- interstitial hydrogen at the Σ3 (111)[1-10] symmetric tilt grain boundary in RuAl with the CsCl structure, with 3.24 solute atoms per square nanometre: PBEsol + Landauer transport (remark: the same calculation in r2SCAN missed its lab check on pure metals' clean boundaries; may not be converged) Δγ_GB (specific resistance change from the clean GB) 0.11 fΩ m², specific resistance (resistance × area) 1.61 fΩ m², average electron reflection coefficient 69.0 %, area-normalized Landauer conductance 0.4293 ×10¹⁵ S/m²